Compound; Symmetry; Case; Functional; Remark; Result
reaction Co(Me-amd)* → Co* + Me-amd* on Si-terminated CoSi2(111); -; Me-amd: N,N'-dimethylacetamidinate; harmonic transition-state theory on optB88-vdW//rev-vdW-DF2; "the same calculation in rev-vdW-DF2 missed its lab check on barriers; no saddle was found on the path"; "log10 k_fwd (s⁻¹) at 200 °C 2.1; log10 k_fwd (s⁻¹) at 300 °C 4.0; log10 k_fwd (s⁻¹) at 400 °C 5.4; log10 of the reverse rate coefficient in s⁻¹ per surface site at 300 °C, for unit coverages of the reacting species 7.7"
the gas-phase dissociative ionization e⁻ + TiCp(NH2)3 → Ti(NH2)3⁺ + Cp + 2 e⁻; -; -; B2GP-PLYP-D3(BJ)//ωB97X-D3(BJ); not checked against measurements; minimum energy thermochemically required for the reaction at 0 K 9.84 eV
half-monolayer (2×1) phase of O in triply coordinated sites on Mo(110); -; "F atom (bonded to B; one of 2 alike) of intact adsorbed BF3, adsorbate coverage of 0.89 per nm²"; r2SCAN on r2SCAN+rVV10 geometries; -; "ground-state QTAIM charge of F -0.83 e; Bader charge on core-ionised F, counting the hole's positive charge -0.01 e; number of electrons gained by the adsorbate on core-hole formation from Bader analysis, which overestimates the charge transfer 0.19"
alpha-quartz SiO₂; -; P_Si defect, spin-polarized, total moment 1 μB at charge state 0 and 0 μB at charge state -1, not the lowest-energy structure but a metastable one at charge state -1; HSE06 + one-dimensional multiphonon theory; "one charge is never the lowest (negative U); from an extrapolated curve; such values missed their lab check badly, and real capture can be far faster"; "σn(T = 300 K) for direct multiphonon capture of an electron at a defect of charge 0 6.8e-14 cm²; σn(T = 150 K) for direct multiphonon capture of an electron at a defect of charge 0 1e-13 cm²; σn(T = 450 K) for direct multiphonon capture of an electron at a defect of charge 0 5e-14 cm²; Cn (300 K, direct multiphonon capture, defect charge q = 0 before capture) 1.1e-06 cm³/s; apparent activation energy for thermally activated electron capture, from σn(T) near 300 K, capture at charge 0 -0.02 eV"
gas-phase dissociative electron attachment e⁻ + Sn(NEtMe)3 → Sn(NEtMe)2 + NEtMe⁻; -; -; B2GP-PLYP-D3(BJ)//ωB97X-D3(BJ); not checked against measurements; minimum energy thermochemically required for the reaction at 0 K 0.16 eV
h-BN; P63/mmc; Cr on B's site; HSE06; this method missed its lab check on levels; "E_ZPL (electron capture, initial charge +1) 3.63 eV; Franck–Condon shift for electron capture at charge +1 0.66 eV; mean phonon energy ħω for electron capture at q = +1 114 meV; Huang–Rhys factor S (lower bound, electron capture, q = +1) 5.8; classical ΔEb for nonradiative electron capture at charge +1 3.33 eV; PL peak position for radiative electron capture by the +1 charge state 2.97 eV"
fluorine substituting for oxygen in amorphous indium zinc oxide with In:Zn = 1:3; -; site: O, original first shell: 3 Zn at 1.98/2.03/2.04 Å + 1 In at 2.06 Å; HSE06 (relaxed in HSE06); "a learned potential made the glass; not checked against measurements; one site in one model"; "energy change on filling the oxygen vacancy from ½F₂ (charge 0 before and +1 after, Fermi level at the conduction band edge, negative if favourable) -4.55 eV; energy change on filling the oxygen vacancy from ½F₂ (charge +2 before and +1 after, Fermi level at the conduction band edge, negative if favourable) -3.96 eV"
the gas-phase dissociative ionization e⁻ + Co(OMe)2 → Co(OMe) + OCH3⁺ (rearranged) + 2 e⁻; -; -; r2SCAN-D4//ωB97X-D3(BJ); "not checked against measurements; a ground state's spin is unsure"; minimum energy thermochemically required for the reaction at 0 K 11.29 eV
Si3Ge (P-4m2) with Bi on 6.25% of the Ge sites (7.5×10²⁰ cm⁻³); -; ordered alloy, periodic array of neutral dopants, at the undoped r2SCAN lattice, no spin-orbit coupling; r2SCAN; the same calculation in HSE06 missed its lab check; calculated doped-minus-undoped band gap difference using the host-like band edges -0.171 eV
amorphous In-Ga-Zn oxide (In:Ga:Zn = 2:1:3); -; "O atom (neighbours Ga at 1.84 Å (which has 4 O), Zn at 1.95 Å (4 O), In at 2.19 Å (6 O); 3.5 Å from the defect) at an O vacancy holding one H (charge -1; as H on metal; the missing O was bonded to 1 In, 1 Ga and 2 Zn; nearest metals In at 1.9 Å, Ga at 1.9 Å, Zn at 2.4 Å, Zn at 2.4 Å and Zn at 3.4 Å)"; HSE06 ΔSCF on r2SCAN geometries; "not checked against measurements; a learned potential made the glass; it may ionize in a larger cell; metals trap two of the electrons, and in HSE06 such forms are almost never as stable as charge +1; without the cell's charged background, about 0.2 eV higher per unit of positive charge"; ΔBE(O 1s) relative to the O mean in the defect-free film -0.10 eV
tungsten atom in place of aluminum at the Σ5 [001](310) symmetric tilt grain boundary in L12 Al₃Sc; -; X_Al substitutional at the GB, distance to GB plane 0.9 Å, one X atom per 1.06 nm²; r2SCAN; not checked against measurements; impurity segregation energy with respect to a substitutional lattice site in bulk Al₃Sc (negative if bound) -1.50 eV
amorphous InGaZnO_x (In/Ga/Zn molar ratio 4/2/3); -; In atom (bonded to 5 O at 1.99 to 2.31 Å), defect-free quenched configuration #5; LAK on r2SCAN geometries; "such values missed their lab check, which had only other elements; a learned potential made the glass"; nuclear quadrupole interaction constant C_Q(¹¹⁵In) -222 MHz
zircon-type ZrSiO₄; -; Al_Si defect, lowest-energy structure taken separately for each charge; DD-r2SCAN; not checked against measurements; "trace of the relaxation volume tensor for q = -1, EF at the VBM 5.0 Å3; relaxation volume (charge state -1, electron reservoir at the CBM) 0.7 Å3; change in formation energy per unit tensile biaxial strain in the (001) plane for charge state -1 with the Fermi level at the valence band maximum -30 meV/%; dE_f/dε (uniaxial stress ∥ [100], tensile ε > 0, q = -1, EF = E_VBM) -14 meV/%"
rock-salt ZrN; Fm-3m; Al on Zr's site; RPBE; not checked against measurements; principal value of the isotropic elastic dipole tensor, P (positive = expansive) -8.2 eV
rhombohedral Rh₃ScSi₇; R3̄c, rhombohedral; DFT-r2SCAN optimised crystal structure; r2SCAN; -; "(ρ₀λ)_a, constant mean free path 51.2 ×10⁻¹⁶ Ω m²; product of bulk resistivity and electron mean free path for current along c, with constant mean free path 129 ×10⁻¹⁶ Ω m²; ρλ product (constant mean free path, from the direction-averaged conductivity) 64.0 ×10⁻¹⁶ Ω m²"
amorphous InGaZnO_x (In/Ga/Zn molar ratio 2/1/1); -; "Ga atom (neighbours O at 1.78, 1.79 and 1.82 Å; H at 1.71 Å; nearest metal In at 3.14 Å; 1.71 Å from the defect) at an O vacancy holding one H (charge +1; as H on metal; the missing O was bonded to 3 In and 1 Ga; nearest metals In at 2.0 Å, Ga at 2.0 Å, In at 2.7 Å, In at 3.3 Å and Ga at 3.6 Å)"; HSE06 ΔSCF on r2SCAN geometries; "not checked against measurements; a learned potential made the glass; without the cell's charged background, about 0.2 eV higher per unit of positive charge"; ΔBE(Ga 2p) relative to the Ga mean in the defect-free film -0.05 eV